First-principles data

According to DFT (r2SCAN), FeRu2P3 (Pnma) has an E_form of -0.6 eV per atom.
According to r2SCAN+U+rVV10, BiFe3O6 (Pc) has an E_form of -1.6 eV per atom.
At the r2SCAN+U level, Ti2VO4 (P1) shows an E_form of -2.8 eV per atom.
At the r2SCAN+U level, DyV2O4 (Fddd) shows an E_form of -2.9 eV per atom.
According to DFT (r2SCAN), LiCo3C (Pm-3m) has an E_form of 0.1 eV per atom.
At the r2SCAN+rVV10 level, Al3CO2 (Imm2) shows an E_form of -1.7 eV per atom.
According to r2SCAN+rVV10, Zr2OSe3 (P2_1/m) has an E_form of -2.1 eV per atom.
According to r2SCAN+rVV10, Ga2TaTe5 (P-1) has an E_form of -0.3 eV per atom.
At the DFT (r2SCAN) level, LaAl (Cmcm) shows an E_form of -0.4 eV per atom.
According to r2SCAN+rVV10, SnOS (P-1) has an E_form of -1.2 eV per atom.
According to DFT (r2SCAN), Ca3Ti3Cu4 (P4/mmm) has an E_form of 0.1 eV per atom.
According to DFT (r2SCAN), BaFe2S4 (Cccm) has an E_form of -1.2 eV per atom.